Calculated properties

Within LDA, β-germanium(IV) nitride (+3.6% shear strain between [1-100] and [11-20]) is found to have a calculated band gap E$_g$ of 2.2 eV. BaSr$_2$Sc$_4$O$_9$ (barium strontium scandium oxide) (R-3m) was studied in rigid-ion Morse (force field), where its bulk modulus B$_0$ equals 131 GPa. Within r2SCAN, ordered AlAs$_{0.2}$Sb$_{0.8}$ (R3m) (-1.6% biaxial strain in the (0001) plane) is found to have a length of lattice vector a of 4.235 Å, a unit-cell edge length c of 53.14 Å, a mass density of 4.205 g cm⁻³, a nearest-neighbor distance averaged over all atoms of 2.588 Å, a shortest center-to-vertex distance in the Al coordination polyhedron of 2.467 Å and a longest Al–X distance (X = first-shell neighbor) of 2.671 Å. LaNiGe (P4/nmm) was studied in PBEsol, where its lowest Γ-point phonon frequency excluding acoustic modes (imaginary reported as negative) equals 35.16 1/cm. Within HSE06, TiZn$_2$Sn intermetallic (P4/mmm) is found to have a bulk modulus B$_0$ of 102 GPa. Within rVV10, FeCo$_3$S$_4$ (iron cobalt sulfide) (I-42m) is found to have a total magnetic moment per atom of 0.1 μB/atom. Within PBEsol, Cu$_3$Ir$_4$Ge$_2$ (copper iridium germanide) (P-3m1) is found to have a lowest Γ-point phonon frequency excluding acoustic modes (imaginary reported as negative) of 79.37 1/cm. Within SCAN+rVV10, ZrPtSSe$_3$ (P3m1) (+0.75% biaxial strain in the (0001) plane) is found to have an energy difference ΔE with respect to the unstrained lattice of 1.320 meV/atom and a mean in-plane normal stress in the tension-positive convention of 1.271 GPa. BaAu$_2$SiSe$_4$ (I222) was studied in PET-MAD-S 1.6 (machine-learned potential), where its Voigt–Reuss–Hill shear modulus equals 11.14 GPa, its Hill Young's modulus E$_H$ equals 30.10 GPa, its ν (Hill average) equals 0.351, its longitudinal sound speed in the polycrystalline material equals 2.709 km s⁻¹, its transverse acoustic velocity v$_T$ in polycrystalline form equals 1.296 km s⁻¹ and its Θ$_D$ (elastic) equals 143.9 K. aluminium arsenate (AlAsO$_4$) (Cmmm) was studied in r2SCAN, where its direction-averaged hole mass m$_h$ (harmonic mean) equals 1.269 mₑ, its Voigt–Reuss–Hill shear modulus equals 162.4 GPa, its Hill Young's modulus E$_H$ equals 398.1 GPa, its ν (Hill average) equals 0.226, its longitudinal sound speed in the polycrystalline material equals 9.448 km s⁻¹ and its transverse acoustic velocity v$_T$ in polycrystalline form equals 5.625 km s⁻¹. Within r2SCAN, Sc3Ni2Zn (P4/mmm) (remark: without LO-TO splitting) is found to have a highest Γ-point phonon frequency of 268 1/cm. Y$_2$TeSeF$_2$ (C2/m) was studied in PET-MAD-S 1.6 (machine-learned potential), where its ΔE$_f$ equals -3.0 eV/atom.